{"formula": "wurtzite aluminum nitride", "case": "Cl substituting for N, charge -1, spin 1/2, about Cs symmetry, nucleus: N with 4 Al at 1.87 to 1.92 Å, 3.65 Å from the atom with the most spin, mean of 2 alike", "xc": "HSE06", "principal component of A(¹⁴N) with the smallest absolute value [MHz]": 13.1, "¹⁴N A-tensor eigenvalue of intermediate magnitude [MHz]": 13.1, "principal ¹⁴N hyperfine coupling constant of largest magnitude [MHz]": 16.6, "part of the ¹⁴N hyperfine constant a_iso due to core-electron spin polarization [MHz]": -0.80}
{"formula": "clean (0001) facet of Ru", "case": "dichlorobis(cyclopentadienyl)hafnium adsorbed on a full inhibitor layer of (dimethylamino)trimethylsilane (bound by SiMe3(NMe2) → SiC5H14N* + ½ H2; 1.9 per nm²), less one molecule per cell,, simulation cell cross-section 1.57 nm²", "xc": "transition-state theory on rev-vdW-DF2//r²SCAN+rVV10", "remark": "not checked against measurements; with estimated vibrations", "Ea(molecular desorption, 250 °C) in the Arrhenius rate law [eV]": 1.50, "log10 k_des (k_des in s⁻¹) for desorption of the intact molecule at 150 °C": 1.3, "log10 k_des (k_des in s⁻¹) for desorption of the intact molecule at 250 °C": 4.7, "log10 k_des (k_des in s⁻¹) for desorption of the intact molecule at 350 °C": 7.0}
{"formula": "amorphous In-Zn-O with In:Zn = 1:1", "case": "Zn atom (bonded to 4 O; 2.05 Å from the defect) at an O vacancy (charge +2; the missing O was bonded to 2 In and 2 Zn; nearest metals Zn at 2.1 Å, In at 2.3 Å, In at 2.5 Å, Zn at 3.0 Å and Zn at 3.1 Å)", "xc": "HSE06 on r²SCAN geometries", "remark": "such values missed their lab check; a learned potential made the glass", "⁶⁷Zn quadrupolar coupling constant C_Q [MHz]": -17.9}
{"formula": "parallel bilayer of HfSe2 on GaSe with its upper layer shifted 1/6 of the cell's long diagonal from AbbA AbC stacking", "case": "sites lettered from the bottom, anions in capitals, strained to a common lattice, AbbA BcA is at 1/3", "xc": "r²SCAN+rVV10", "remark": "not checked against measurements", "E − E(AbbA BcA) [meV per unit cell]": 45.99, "spacing of the atomic planes bounding the van der Waals gap [Å]": 3.563, "electrostatic potential of the top vacuum region relative to the bottom one [mV]": -87.1}
{"formula": "the gas-phase dissociative ionization e⁻ + Hf(NMe2)2(OiPr) → Hf(NMe2)(OiPr)⁺ + NMe2 + 2 e⁻", "xc": "ωB97M-V//ωB97X-D3(BJ)", "remark": "not checked against measurements", "Eth (thermochemical, 0 K) [eV]": 9.56}
{"formula": "amorphous mixed oxide of indium, gallium and zinc in the atomic proportions 1:3:2", "case": "O atom (bonded to 1 In, 1 Ga and 1 Zn; 2.78 Å from the defect) at an O vacancy (charge 0; the missing O was bonded to 1 Ga and 3 Zn; nearest metals Zn at 1.4 Å, Ga at 1.6 Å, Zn at 2.0 Å, Zn at 2.0 Å and Ga at 3.1 Å)", "xc": "r²SCAN", "remark": "such values missed their lab check; a learned potential made the glass", "C_Q(¹⁷O) [MHz]": 4.23, "electric-field-gradient (EFG) asymmetry η": 0.50}
{"formula": "bridged organosilica glass (SiCOH) with 25% CH2 and 75% O bridges (simulated as Si32C16O48H32)", "case": "one CH4 molecule, most stable site in a single supercell, center 2.69 Å from the nearest unperturbed host atom, shortest guest–host distance d(H–H) = 2.36 Å, static", "xc": "r²SCAN+rVV10", "remark": "the glass is a bond-switching model", "net molecular charge (Bader) [e]": 0.00, "longest intramolecular bond length [Å]": 1.093, "max. glass-atom displacement [Å]": 0.08, "glass strain energy [eV]": 0.01}
{"formula": "the gas-phase dissociative ionization e⁻ + BBr2 → BBr + Br⁺ + 2 e⁻", "xc": "r²SCAN-D4//ωB97X-D3(BJ)", "remark": "not checked against measurements", "Eth (thermochemical, 0 K) [eV]": 15.04}